First-principles data

formula	space group	system	theory	remark	result
Ni3Sb	P63/mmc	-	r2SCAN-L	-	calculated energy gap 0.00 eV
Sc4Os3Ru3Co2	R-3m	1 + 1 superlattice	MACE-MPA-0 (machine-learned potential)	-	V/N 16.0 Å3/atom
Sc2TaNbN4	R3m	2 + 2 superlattice	r²SCAN	doubtful: the gap is so narrow that the bands may be crossed or inverted	calculated energy gap 0.10 eV
K2Al2SeS3	Cm	-	AM05	-	directionally averaged hole effective mass (harmonic mean) 0.688 m_0